Simulation summary

With r²SCAN on r²SCAN+rVV10 geometries, we obtain for a C atom (bonded to O and Co; C-O 1.18 Å, C-Co 1.67 Å) of intact adsorbed CoCp(CO)2 on fluorinated monoclinic HfO2(-111), with 18.3 F per nm² (coverage 0.76 per nm²) (remark: the surface is metastable, as it has a lower form; a bond of the surface opens) a Bader effective charge of carbon in the ground state of 0.88 e.

Calculations on a C atom (in C9H22O4V; bonded to 3 H and C; one of 6 alike) of the adsorbed product of the step O-H* + VO(OiPr)3 → O-V(OH)(OiPr)3* on α-cristobalite SiO2(101) with 4.9 single silanols per nm² (coverage 0.61 per nm²) with r²SCAN on r²SCAN+rVV10 geometries (remark: the product may have lower forms) yield a Bader effective charge of carbon in the ground state of 0.03 e, a Bader charge on C in the core-hole state, including the charge of the hole of -1.12 e, a screening electrons gained by the adsorbate with the core hole (Bader count, which overstates charge transfer) of 0.07 and an initial-state C 1s CLS range over like atoms (max − min) of 0.44 eV.

Calculations on a C atom (bonded to 2 H, N and C) of intact adsorbed HNEtMe on 0.25 ML O(fcc)/Ir(111)-(2×2) (surface concentration Γ = 0.98 nm⁻²) with r²SCAN on r²SCAN+rVV10 geometries yield a Bader effective charge of carbon in the ground state of 0.27 e, a Bader charge on C in the core-hole state, including the charge of the hole of -0.79 e and a screening electrons gained by the adsorbate with the core hole (Bader count, which overstates charge transfer) of 0.35.

With r²SCAN on r²SCAN+rVV10 geometries, we obtain for a C atom (in C12H33HfN4; bonded to 2 H, N and C; one of 4 alike) of reacted Hf(NEtMe)4 (turned into C12H33HfN4 (with H from the slab, on Ga and O)) on amorphous InGaZnO4 surface at a coverage of 6.9 OH per nm² (surface concentration Γ = 0.43 nm⁻²) (remark: one small patch, and a learned potential made the glass; the surface is metastable, as it has a lower form; other products may be lower) a Bader effective charge of carbon in the ground state of 0.40 e, a Bader charge on C in the core-hole state, including the charge of the hole of -0.76 e, a screening electrons gained by the adsorbate with the core hole (Bader count, which overstates charge transfer) of 0.14 and an initial-state C 1s CLS range over like atoms (max − min) of 0.45 eV.

With r²SCAN on r²SCAN+rVV10 geometries, we obtain for a C atom (in a molecule with no bond to the surface; bonded to 2 H and 2 C; 2.4 Å above the adsorbate-free surface's top heavy atom) of intact adsorbed Ru(EtCp)2 on amorphous Si3N4 with 4.3 NH2 and 4.3 NH per nm² (coverage 0.86 per nm²) (remark: one small patch, and a learned potential made the glass; the surface is metastable, as it has a lower form) a Bader effective charge of carbon in the ground state of 0.10 e, a Bader charge on C in the core-hole state, including the charge of the hole of -1.10 e and a screening electrons gained by the adsorbate with the core hole (Bader count, which overstates charge transfer) of 0.06.

With r²SCAN on r²SCAN+rVV10 geometries, we obtain for a C atom (in C4H10Ga; bonded to 3 H and C; one of 2 alike) of the adsorbed product of the step O-H* + GaEt3 → O-GaEt2* + C2H6 on hydroxylated rutile SnO2(110), with 4.7 terminal OH and 4.7 bridging OH per nm² (coverage 0.78 per nm²) (remark: the product may have lower forms) a Bader effective charge of carbon in the ground state of 0.03 e, a Bader charge on C in the core-hole state, including the charge of the hole of -1.07 e, a screening electrons gained by the adsorbate with the core hole (Bader count, which overstates charge transfer) of 0.10 and an initial-state C 1s CLS range over like atoms (max − min) of 0.24 eV.

Calculations on a complex of a substitutional C impurity at the Al site and a substitutional La impurity at the Al site (C(Al)–La(Al)) in alpha-aluminium oxide (charge -1, atom: C with 2 O at 1.36 to 1.38 Å and 1 La at 2.93 Å, part of the defect) with r2SCAN yield a ground-state partial charge on carbon from Bader analysis of 1.16 e.

Calculations on a C atom (bonded to 3 F and C; C-F 1.34 to 1.37 Å, C-C 1.49 Å) of intact adsorbed hexafluoroacetylacetone (enol) on (111) face of TiN with NH filling all positions of the missing next nitrogen layer (surface concentration Γ = 1.08 nm⁻²) with r²SCAN on r²SCAN+rVV10 geometries (remark: an idealized termination; a bond of the surface opens) yield a Bader effective charge of carbon in the ground state of 1.79 e, a Bader charge on C in the core-hole state, including the charge of the hole of 0.72 e and a screening electrons gained by the adsorbate with the core hole (Bader count, which overstates charge transfer) of 0.64.

With r2SCAN, we obtain for Ti on Si's site next to interstitial C in 4H-SiC (P63mc) (4H polytype, charge -2, on the Si site with 4 C at 1.88 to 1.89 Å and the C site with 4 Si at 1.88 to 1.90 Å, atom: C with 1 C at 1.46 Å, 2 Si at 1.73 to 1.85 Å and 1 Ti at 1.96 Å, part of the defect) a ground-state partial charge on carbon from Bader analysis of -1.72 e.

Calculations on a C atom (in a molecule with no bond to the surface; bonded to 3 H and N; one of 2 alike) of intact adsorbed SiMe3(NMe2) on Ru(0001) with one fcc-bound H atom per top-layer Ru atom (surface concentration Γ = 0.99 nm⁻²) with r²SCAN on r²SCAN+rVV10 geometries yield a Bader effective charge of carbon in the ground state of 0.39 e, a Bader charge on C in the core-hole state, including the charge of the hole of -0.76 e and a screening electrons gained by the adsorbate with the core hole (Bader count, which overstates charge transfer) of 0.22.

Calculations on a C atom (in C3H9Si; bonded to 3 H and Si; one of 3 alike) of the adsorbed product of the step SiMe3(NMe2) → SiMe3* + NMe2* on pristine Cu(110) (surface concentration Γ = 0.93 nm⁻²) with r²SCAN on r²SCAN+rVV10 geometries (remark: the product may have lower forms) yield a Bader effective charge of carbon in the ground state of -0.70 e, a Bader charge on C in the core-hole state, including the charge of the hole of -1.42 e, a screening electrons gained by the adsorbate with the core hole (Bader count, which overstates charge transfer) of 0.56 and an initial-state C 1s CLS range over like atoms (max − min) of 0.15 eV.

Calculations on a C atom (bonded to 3 H and C) of intact adsorbed acetic acid on AlN(0001) surface with three F atoms per four surface Al atoms (surface concentration Γ = 1.00 nm⁻²) with r²SCAN on r²SCAN+rVV10 geometries (remark: the slab has an unscreened polarization field; a bond of the surface opens) yield a Bader effective charge of carbon in the ground state of 0.04 e, a Bader charge on C in the core-hole state, including the charge of the hole of -1.11 e and a screening electrons gained by the adsorbate with the core hole (Bader count, which overstates charge transfer) of 0.13.

With r²SCAN on r²SCAN+rVV10 geometries, we obtain for a C atom (in C4H11NSi; bonded to 2 H, N and C, and to Mo of the surface) of reacted SiH3(NEt2) (split into C4H11NSi (on Mo) and 2 × H (on Mo)) on pristine Mo(110) (surface concentration Γ = 0.89 nm⁻²) (remark: other products may be lower) a Bader effective charge of carbon in the ground state of 0.30 e, a Bader charge on C in the core-hole state, including the charge of the hole of -0.77 e and a screening electrons gained by the adsorbate with the core hole (Bader count, which overstates charge transfer) of 0.65.